Simulation summary

CdF3Li [#221]; PBE; VRH shear modulus G: 40.26 GPa; isotropic Young's modulus in the Voigt–Reuss–Hill (VRH) scheme: 104.7 GPa; second-order elastic constant C11: 160.9 GPa; second-order elastic constant C12: 50.35 GPa; second-order elastic constant C44: 32.50 GPa
InN8Sc6Y [#12]; PET-MAD-S 1.6 (machine-learned potential); VRH shear modulus G: 141.1 GPa; isotropic Young's modulus in the Voigt–Reuss–Hill (VRH) scheme: 336.3 GPa